DFT results

We ran AM05 on cubic In2ZrY (space group Fm-3m, #225) and found that its DOS within ~0.2 eV of EF is 1.245 states/eV per atom and its ⟨vF⟩ is 2.849 10⁵ m/s.
When ZrSnPtS6 (space group Cm) is calculated with vdW-DF-C09, the average volume per atom is 20.6 A^3/atom.
When monoclinic HfMg2O4 (space group C2/m, #12) is calculated with SCAN, the E_f is -3.35 eV per atom.
We ran HSE06 on triclinic PbZrCaO5 (space group P-1, #2) (-1.2% uniaxial strain along [100]) and found that its calculated VBM–CBM gap is 3.03 eV.
We ran r2SCAN on MgTiZnGa (space group Pmmm) and found that its E_f is -0.29 eV per atom.
When tetragonal Ba4Ge3O10 (space group I4/mmm, #139) (+0.75% uniaxial strain along [110]) is calculated with LC-ωPBE, the average volume per atom is 12.9 A^3/atom.
When NaInTe2 (space group I-42d) is calculated with TASK, the orientationally averaged effective hole mass (harmonic average) is 0.627 m_0.
When OsPSb (space group Pmn21) is calculated with PET-OMat-S+D3(BJ) (machine-learned potential), the average volume per atom is 17.8 A^3/atom.
We ran PET-OMat-S (machine-learned potential) on Ba2ZrS2Te2 (space group I4/mmm) and found that its elastic stiffness coefficient c44 is 11.29 GPa, its Poisson's ratio νH in the Hill approximation is 0.289, its longitudinal sound velocity vl (polycrystalline) is 3.744 km/s, its transverse wave speed cT in a polycrystalline solid is 2.040 km/s and its elastic Debye temperature θD is 212.9 K.
When trigonal Zn3MgSe3Te (space group P3m1, #156) is calculated with HSE06, the E_f is -0.92 eV per atom.
We ran PET-OMat-S (machine-learned potential) on tetragonal BiZnZr (space group I4/mmm, #139) and found that its bulk modulus B is 61 GPa.
When cubic InZnSc2 (space group Fm-3m, #225) is calculated with WC, the DOS within ~0.2 eV of EF is 0.815 states/eV per atom and the ⟨vF⟩ is 2.634 10⁵ m/s.
When rhombohedral Ba2CsO6At (space group R-3, #148) is calculated with HSE06, the calculated smallest direct gap is 3.453 eV, the orientationally averaged effective hole mass (harmonic average) is 1.785 m_0, the VRH shear modulus G is 18.38 GPa, the Hill Young's modulus EH is 48.31 GPa, the elastic stiffness coefficient c11 is 86.50 GPa and the elastic stiffness coefficient c12 is 39.70 GPa.
We ran LDA on orthorhombic GaSc2N3 (space group Cmcm, #63) and found that its calculated smallest direct gap is 0.641 eV.
When tetragonal AlCuRu2 (space group P4/mmm, #123) (on the lattice of Pt2CuAl) is calculated with LAK, the DOS within ~0.2 eV of EF is 0.946 states/eV per atom and the ⟨vF⟩ is 3.606 10⁵ m/s.
When rhombohedral Al2Ga3N4P (space group R3m, #160) is calculated with PET-OMAD-S (machine-learned potential), the E_f is -0.74 eV per atom.
We ran OFR2 on delta-HfN (-1.2% uniaxial strain along [111]) and found that its DOS within ~0.2 eV of EF is 0.295 states/eV per atom, its ⟨vF⟩ is 10.97 10⁵ m/s, its elastic strain energy is 1.892 meV/atom and its tension-positive uniaxial stress is -4.270 GPa.
We ran rigid-ion Morse (force field) on rhombohedral Mg2SiGeO6 (space group R3, #146) and found that its VRH shear modulus G is 88.37 GPa, its Hill Young's modulus EH is 230.2 GPa, its highest Γ-point phonon frequency of the simulation cell is 892.4 cm^-1, its Poisson's ratio νH in the Hill approximation is 0.302, its longitudinal sound velocity vl (polycrystalline) is 8.563 km/s and its transverse wave speed cT in a polycrystalline solid is 4.559 km/s.
When hexagonal Ga2Zn4ZrSc (space group P-6m2, #187) is calculated with PBEsol, the DOS within ~0.2 eV of EF is 0.485 states/eV per atom, the VRH shear modulus G is 37.68 GPa, the Hill Young's modulus EH is 100.1 GPa, the elastic stiffness coefficient c11 is 150.3 GPa, the elastic stiffness coefficient c12 is 98.94 GPa and the elastic stiffness coefficient c13 is 58.31 GPa.
When hexagonal PdMgO3 (space group P6_322, #182) is calculated with r2SCAN, the E_f is -1.34 eV per atom.
When hexagonal GaZnNb4C2 (space group P-6m2, #187) is calculated with N12, the DOS within ~0.2 eV of EF is 0.391 states/eV per atom.
When cubic Cs3SO4H (space group P-43m, #215) is calculated with MN15-L, the electron effective mass m* is 0.59 m_0.
We ran r2SCAN on cubic PdMoTiHf (space group F-43m, #216) and found that its average volume per atom is 16.6 A^3/atom.
When monoclinic HfNb5 (space group C2/m, #12) (-1% uniaxial strain along [100]) is calculated with PET-OMat-S (machine-learned potential) (remark: without LO-TO splitting), the ω_max(Γ) is 189 cm^-1.
We ran MS0 on LiH2PO3S (space group Cm) and found that its calculated smallest direct gap is 5.398 eV.
We ran r2SCAN on hexagonal AlAuNb (space group P-6m2, #187) and found that its E_f is -0.29 eV per atom.
When rhombohedral Sn5Ge2Si3 (space group R3m, #160) (at 1 GPa) is calculated with rev-vdW-DF2, the average volume per atom is 28.5 A^3/atom.
When tetragonal NiRh2Zr (space group P4/mmm, #123) is calculated with HSE06 (remark: without LO-TO splitting), the ω_max(Γ) is 237 cm^-1.
We ran r2SCAN on orthorhombic AgYBaSTeSe (space group Cmc2_1, #36) and found that its E_f is -1.75 eV per atom.
When tetragonal NaBVO4 (space group I-4, #82) is calculated with r2SCAN, the largest on-site spin moment is 0.812 Bohr magnetons.
We ran r2SCAN on β-Nb2N and found that its basal-plane ρe-ph at room temperature is 36.93 μΩ cm, its e-ph resistivity at room temperature (I ∥ c) is 26.97 μΩ cm, its EPC constant λ is 0.446 and its 300 K electron mean free path is 4.974 nm. Experimentally, Nb2N (β, hexagonal close-packed, P63/mmc) has a resistivity of 142 μΩ cm.
We ran vdW-DF-C09 on trigonal ZnPb5Se2Te4 (space group P3m1, #156) and found that its average volume per atom is 38.4 A^3/atom.